Ca3AgRuO6 (space group C2) by DFT-r2SCAN -> crystallographic density Dx 4.61 g/cm^3, energy relative to competing phases 101 meV atom⁻¹, E_coh 5.07 eV/atom
ordered Zr0.5Ti0.5Se2S (space group No. 6) by DFT-HSE06 -> calculated band gap Eg 0.71 eV